The reaction O-H* + Cu(hfac)2 → O-Cu(hfac)* + Hhfac (first ligand exchange) on hydroxylated (0001) surface of α-Al2O3 with a bridging OH density of 15.3 nm⁻² (periodic surface cell, 1.37 nm²) was studied in HSE06-D3(BJ)//r2SCAN+rVV10 (remark: r2SCAN+rVV10 missed its lab check on barriers; crowded by its periodic images), where its forward reaction barrier from the adsorbed state equals 1.22 eV, its transition state energy with respect to the isolated reactants equals -0.72 eV and its energy barrier of the reverse surface reaction, from adsorbed products equals 0.11 eV.

The reaction N-H* + WF6 → N-WF5* + HF (first ligand exchange) on β-Si3N4(10-10) with 4.5 NH2 and 4.5 NH per nm² (1.32 nm² cell) was studied in HSE06-D3(BJ)//r2SCAN+rVV10 with a ωB97M-V cluster correction (remark: r2SCAN+rVV10 missed its lab check on barriers; other bonds change too), where its barrier height ΔE‡ referenced to the adsorbed reactant state equals 1.03 eV, its ETS relative to the separated reactants equals -0.24 eV, its reverse energy barrier from the product state before desorption equals 1.28 eV and its effective activation barrier E_eff (maximum height of any state above any preceding state, desorption included) equals 1.03 eV.

Within HSE06-D3(BJ)//r2SCAN+rVV10 with a CCSD(T) cluster correction, the etch step (*O)Si(OH)3 + H2O(g) + H2O(g) → *OH + H2O(g) + Si(OH)4(g) (H2O breaking the last Si-O back bond, with a second H2O as the proton's relay; once the site has reacted with 2 H2O) on noncrystalline SiO2 surface with 4.1 OH per 100 Å² (surface Si with pre-reaction bonds to O of 1.62, 1.63, 1.63 and 1.63 Å, of which the 1.63 Å one breaks, lateral cell area 1.45 nm²) (remark: r2SCAN+rVV10 missed its lab check on barriers; one patch of a glass that a learned potential made; one site of one small amorphous model; the saddle may be that of another motion; the surface is metastable, as it has a lower form) is found to have a ΔE‡ relative to the adsorbed reactants of 1.83 eV, a barrier height relative to the separated reactants of 0.55 eV, a backward activation energy Ea,b (adsorbed products as reference) of 1.33 eV and a ΔE_overall (maximum of later-state minus earlier-state energy, incl. desorption) of 2.11 eV.

Within rev-vdW-DF2//r2SCAN+rVV10, the reaction Ge2H5* + H* → GeH2* + GeH4(g) (elimination from an adsorbed fragment; the group's GeH3 leaves with the other site's H, and its Ge atom bonds to that site) at two bonded surface atoms (Si-Ge2H5 and Si-H) on Si(110) (rest of the surface covered with H) (slab area 1.25 nm² per cell) (remark: not checked against measurements; a higher saddle may lie on the way; the saddle covers only part of the step) is found to have an Ea of 2.48 eV and a reverse energy barrier from the product state before desorption of 0.86 eV.

The etch step (*Ge)(*GeH)2GeCl + HF(g) → (*Ge)(*GeH)GeClF + *GeH2 (HF breaking the Ge-Ge chain bond) on slab of Ge(110) whose top-layer atoms are each capped with one H (supercell cross-section 1.36 nm²) was studied in rev-vdW-DF2//r2SCAN+rVV10 (remark: r2SCAN+rVV10 missed its lab check on barriers), where its ΔE‡ relative to the adsorbed reactants equals 2.24 eV, its barrier height relative to the separated reactants equals 1.93 eV and its back-reaction barrier equals 0.95 eV.

The etch step (*Ge)(*Si)GeF2 + HF(g) + H2O(g) → (*Ge)GeF3 + *SiH + H2O(g) (HF breaking the Ge-Si back bond, with H2O as the proton's relay; once the site has reacted with 1 HF) on (100) surface of Si0.5Ge0.5 in the 2×1 reconstruction with one H at each end of every dimer (Ge site (starting bonds F 1.75, F 1.77, Si 2.39, Ge 2.43 Å) whose 2.39 Å bond is broken, cell area 1.22 nm²) was studied in HSE06-D3(BJ)//r2SCAN+rVV10 with a ωB97M-V cluster correction (remark: r2SCAN+rVV10 missed its lab check on barriers; a lower path may exist; one random arrangement of the alloy), where its ΔE‡ relative to the adsorbed reactants equals 2.23 eV, its barrier height relative to the separated reactants equals 1.31 eV and its backward activation energy Ea,b (adsorbed products as reference) equals 1.79 eV.

Within rev-vdW-DF2//r2SCAN+rVV10, the reaction OH* + NH3 → NH2* + H2O (surface group's replacement) on hydroxylated rutile SnO2(110) with 4.7 on-top OH and 4.7 bridging OH per square nanometre (periodic surface cell, 1.29 nm²) (remark: not checked against measurements; sensitive to the slab's thickness) is found to have a forward reaction barrier from the adsorbed state of 2.22 eV, a transition state energy with respect to the isolated reactants of 1.64 eV and an energy barrier of the reverse surface reaction, from adsorbed products of 1.80 eV.